crystal  symmetry  method  result
InGa6  P4/nbm  DFT-r2SCAN  states at the Fermi level per eV per atom of its element (In 5s) 0.23; states at the Fermi level per eV per atom of its element (In 5p) 0.16; states at the Fermi level per eV per atom of its element (Ga 4s) 0.080; states at the Fermi level per eV per atom of its element (Ga 4p) 0.35
tetragonal La5In2Sb  I4/mcm, No. 140  DFT-r2SCAN  states at the Fermi level per eV per atom of its element (La 5d) 1.19; states at the Fermi level per eV per atom of its element (La 4f) 0.11; states at the Fermi level per eV per atom of its element (In 5s) 0.019; states at the Fermi level per eV per atom of its element (In 5p) 0.29; states at the Fermi level per eV per atom of its element (Sb 5s) 0.011; states at the Fermi level per eV per atom of its element (Sb 5p) 0.11
tetragonal Mg8Ag  I4/mmm, No. 139  DFT-r2SCAN  states at the Fermi level per eV per atom of its element (Ag 4d) 0.036
orthorhombic Ni4InSb  Cmcm, No. 63  DFT-r2SCAN  states at the Fermi level per eV per atom of its element (Ni 3d) 0.59; states at the Fermi level per eV per atom of its element (In 5s) 0.029; states at the Fermi level per eV per atom of its element (In 5p) 0.34; states at the Fermi level per eV per atom of its element (Sb 5s) 0.060; states at the Fermi level per eV per atom of its element (Sb 5p) 0.23
Pt2NiIn  I4/mmm  DFT-r2SCAN  states at the Fermi level per eV per atom of its element (Pt 5d) 0.34; states at the Fermi level per eV per atom of its element (Ni 3d) 1.02; states at the Fermi level per eV per atom of its element (In 5s) 0.052; states at the Fermi level per eV per atom of its element (In 5p) 0.21
orthorhombic Sc3Ag2Sn  Cmmm, No. 65  DFT-r2SCAN  states at the Fermi level per eV per atom of its element (Sc 3d) 1.21; states at the Fermi level per eV per atom of its element (Ag 4d) 0.085; states at the Fermi level per eV per atom of its element (Sn 5s) 0.015; states at the Fermi level per eV per atom of its element (Sn 5p) 0.23
MgRh2Si2  I4/mmm  DFT-r2SCAN  states at the Fermi level per eV per atom of its element (Rh 4d) 0.36; states at the Fermi level per eV per atom of its element (Si 3p) 0.28
orthorhombic W5Rh6Pt  Immm, No. 71  DFT-r2SCAN  states at the Fermi level per eV per atom of its element (W 5d) 0.56; states at the Fermi level per eV per atom of its element (Rh 4d) 0.40; states at the Fermi level per eV per atom of its element (Pt 5d) 0.49